DFT results

InGaZnO₄ with an amorphous structure, Zn atom (bonded to 4 O; 3.71 Å from the defect) at an O vacancy holding two H (charge +2; as one H on metal and a hydroxyl; the missing O was bonded to 3 In and 1 Ga; nearest metals In at 2.1 Å, In at 2.2 Å, Ga at 2.3 Å, In at 2.4 Å and Ga at 3.4 Å) | r2SCAN meta-GGA (remark: not checked against measurements; a learned potential made the glass; without the cell's charged background, about 0.2 eV higher per unit of positive charge; with the core hole its sign may differ) | Zn 1s binding energy shift without final-state effects, relative to the Zn average in the defect-free film: -0.07 eV | initial-state Zn 1s core-level shift (CLS) from the same atom's binding energy in the pristine structure: 0.08 eV
amorphous 1:1:2 indium-gallium-zinc oxide, Zn atom (with a share of the trapped electrons; neighbours O at 1.96, 1.99 and 2.48 Å; nearest metal Zn at 2.40 Å; 1.63 Å from the defect) at an O vacancy (charge 0; the missing O was bonded to 1 In, 1 Ga and 2 Zn; nearest metals Zn at 1.6 Å, Zn at 1.7 Å, In at 2.1 Å, Ga at 2.9 Å and Ga at 3.7 Å) | r2SCAN meta-GGA (remark: not checked against measurements; a learned potential made the glass; includes a lasting rearrangement of the glass; with the core hole its sign may differ) | Zn 1s binding energy shift without final-state effects, relative to the Zn average in the defect-free film: 1.02 eV | initial-state Zn 1s core-level shift (CLS) from the same atom's binding energy in the pristine structure: 0.94 eV